With r2SCAN+U shifted to the HSE06 gap, we obtain for LaCe(AsO4)2 in I-4m2 a long-wavelength index of refraction of 1.78, an electronic dielectric constant of 3.16, a real part of the complex refractive index at 589 nm of 1.80, an optical anisotropy Δn in the long-wavelength limit of 0.072, a refractive-index anisotropy at 589 nm of 0.074 and a Vd of 57.
Calculations on LiScS2 in #166 with r2SCAN shifted to the HSE06 gap yield a long-wavelength index of refraction of 2.43, an electronic dielectric constant of 5.91, a real part of the complex refractive index at 589 nm of 2.58, an optical anisotropy Δn in the long-wavelength limit of 0.144, a refractive-index anisotropy at 589 nm of 0.192 and an optical absorption edge at 1 μm⁻¹ (direct transitions only) of 3.64 eV.
With r2SCAN shifted to the HSE06 gap, we obtain for Ag2Sc2ZrS6 in #162 a long-wavelength index of refraction of 2.87, an electronic dielectric constant of 8.26, a real part of the complex refractive index at 589 nm of 3.60, an optical anisotropy Δn in the long-wavelength limit of 0.018, a refractive-index anisotropy at 589 nm of 0.255 and an optical absorption edge at 1 μm⁻¹ (direct transitions only) of 2.14 eV.
Calculations on BaYCuTe3 in #11 with r2SCAN+rVV10 shifted to the HSE06 gap yield a long-wavelength index of refraction of 2.75, an electronic dielectric constant of 7.55, a real part of the complex refractive index at 589 nm of 3.14, an optical anisotropy Δn in the long-wavelength limit of 0.126, a refractive-index anisotropy at 589 nm of 0.280 and an optical absorption edge at 1 μm⁻¹ (direct transitions only) of 1.96 eV.
Calculations on NaAuSe2 in #14 with r2SCAN shifted to the HSE06 gap yield a long-wavelength index of refraction of 3.00, an electronic dielectric constant of 9.02, a real part of the complex refractive index at 589 nm of 3.60, an optical anisotropy Δn in the long-wavelength limit of 0.340, a refractive-index anisotropy at 589 nm of 0.785 and an optical absorption edge at 1 μm⁻¹ (direct transitions only) of 1.80 eV.
With r2SCAN+rVV10 shifted to the HSE06 gap, we obtain for CsLa2CuTeS3 in #63 a long-wavelength index of refraction of 2.40, an electronic dielectric constant of 5.76, a real part of the complex refractive index at 589 nm of 2.57, an optical anisotropy Δn in the long-wavelength limit of 0.103, a refractive-index anisotropy at 589 nm of 0.153 and an optical absorption edge at 1 μm⁻¹ (direct transitions only) of 3.12 eV.
With r2SCAN+rVV10 shifted to the HSE06 gap, we obtain for C13H11N3O2Os in P-1 a long-wavelength index of refraction of 1.96, an electronic dielectric constant of 3.84, a real part of the complex refractive index at 589 nm of 2.05, an optical anisotropy Δn in the long-wavelength limit of 0.423, a refractive-index anisotropy at 589 nm of 0.514 and a Vd of 12.
Calculations on Rb2GdGaSi4O12 in #15 with r2SCAN shifted to the HSE06 gap yield a long-wavelength index of refraction of 1.58, an electronic dielectric constant of 2.51, a real part of the complex refractive index at 589 nm of 1.60, an optical anisotropy Δn in the long-wavelength limit of 0.010, a refractive-index anisotropy at 589 nm of 0.010 and a Vd of 67.